4H-CSi, Ta-on-Si substitution (Ta(Si)), 4H structure, k site of the Si sublattice, defect charge +1, 1e20 defects per cm³, phonon-carrier scattering excluded, isotropic average by HSE06 (partly with r2SCAN force constants) + T-matrix and Boltzmann transport (remark: the same calculation in r2SCAN missed its lab check on dopants that give free carriers; the defect's scattering is probably a little low; from a small supercell, whose images affect the defect strongly) -> relative lowering of the 300 K lattice thermal conductivity 71 %, increase in thermal resistivity at 300 K 5.1 m K/kW